Simulation summary

PET-OMAD-S (machine-learned potential) predicts that cubic ordered Ta0.5Nb0.5W [Fm-3m] has a polycrystalline shear modulus in the Voigt-Reuss-Hill approximation of 59.96 GPa, an E_Hill of 165.2 GPa, an elastic stiffness coefficient c11 of 305.8 GPa, an elastic stiffness coefficient c12 of 183.8 GPa, an elastic stiffness coefficient c44 of 59.30 GPa and a Poisson's ratio from the Hill-averaged bulk and shear moduli of 0.377.
DFT-HSE06 gives the point defect Rb(Fr) (next to 3 Cl and 3 H) in trigonal Fr3HCl2 [P-3m1] (1 in 12) (remark: doubtful: it includes the strain energy of another functional's geometry) a substitution energy of -0.1 eV.
DFT-HSE06 gives a neutral H interstitial in La3Bi2Te [Immm] (30-atom cell) a mean density of states in a window of roughly ±0.4 eV centred on EF of 0.300 states/eV per atom.
DFT-PBEsol predicts that tetragonal BeAg2SnS4 (1 0 0) [I-42m] (5.2 Å film) has a surface energy per unit area of 0.6 J/m^2.